Mn3TeO6 [R-3] by Boltzmann equation in r²SCAN (remark: without scattering by spins) → lattice thermal conductivity anisotropy ratio κ_max/κ_min at 300 K (BTE, r2SCAN) 1.20, lowest directional κL at 300 K (r2SCAN, phonon BTE) 2.97 W/(m·K), isotropic average of the lattice thermal conductivity tensor at 300 K (Boltzmann transport, r2SCAN meta-GGA) 3.36 W/(m·K), isotropically averaged lattice contribution to the thermal conductivity for a crystallite size of 20 nm at 300 K (DFT, r2SCAN) 1.86 W/(m·K)
Cr3BO6 [Pnma] by Boltzmann equation in r²SCAN (remark: without scattering by spins) → lattice thermal conductivity anisotropy ratio κ_max/κ_min at 300 K (BTE, r2SCAN) 1.10, minimum over directions of the r2SCAN lattice thermal conductivity (LTC) at 300 K 32.67 W/(m·K), isotropic average of the lattice thermal conductivity tensor at 300 K (Boltzmann transport, r2SCAN meta-GGA) 34.03 W/(m·K)
ordered Ga0.25Al1.75O3 [R-3] by Boltzmann equation in r²SCAN → lattice thermal conductivity anisotropy ratio κ_max/κ_min at 300 K (BTE, r2SCAN) 1.11, lowest directional κL at 300 K (r2SCAN, phonon BTE) 18.55 W/(m·K), mean ratio of phonon line width to phonon frequency at 300 K (DFT-BTE, r2SCAN) 0.88 %, lattice thermal conductivity (κxx + κyy + κzz)/3 at 300 K in r2SCAN 19.2 W/(m·K)
HfGd2O5 [Cmcm] by Boltzmann equation in r²SCAN (remark: without scattering by spins) → lattice thermal conductivity anisotropy ratio κ_max/κ_min at 300 K (BTE, r2SCAN) 1.71, minimum over directions of the r2SCAN lattice thermal conductivity (LTC) at 300 K 6.55 W/(m·K), isotropic average of the lattice thermal conductivity tensor at 300 K (Boltzmann transport, r2SCAN meta-GGA) 9.15 W/(m·K)
Rb2MnCl6 [Fm-3m] by Boltzmann equation in r²SCAN (remark: without scattering by spins) → lattice thermal conductivity anisotropy ratio κ_max/κ_min at 300 K (BTE, r2SCAN) 1.00, lowest directional κL at 300 K (r2SCAN, phonon BTE) 0.76 W/(m·K), lattice thermal conductivity (κxx + κyy + κzz)/3 at 300 K in r2SCAN 0.755 W/(m·K)
MnSr2As2 [Ibam] by Boltzmann equation in r²SCAN+rVV10 (remark: without scattering by spins) → lattice thermal conductivity anisotropy ratio κ_max/κ_min at 300 K (BTE, r2SCAN) 1.67, lowest directional κL at 300 K (r2SCAN, phonon BTE) 2.24 W/(m·K), average lattice thermal conductivity at 300 K (r2SCAN+rVV10) 2.83 W/(m·K)
CuIn2AsTe2 [I-4m2] by Boltzmann equation in r²SCAN+rVV10 → lattice thermal conductivity anisotropy ratio κ_max/κ_min at 300 K (BTE, r2SCAN) 1.50, lowest directional κL at 300 K (r2SCAN, phonon BTE) 6.48 W/(m·K), r2SCAN+vdW average phonon linewidth-to-frequency ratio at 300 K 1.4 %, isotropic average of the lattice thermal conductivity tensor at 300 K (Boltzmann transport, r2SCAN meta-GGA) 8.65 W/(m·K)
CdMnGa4Se8 [P-4] by Boltzmann equation in r²SCAN+rVV10 (remark: without scattering by spins) → lattice thermal conductivity anisotropy ratio κ_max/κ_min at 300 K (BTE, r2SCAN) 1.25, lowest directional κL at 300 K (r2SCAN, phonon BTE) 4.42 W/(m·K), average lattice thermal conductivity at 300 K (r2SCAN+rVV10) 4.79 W/(m·K)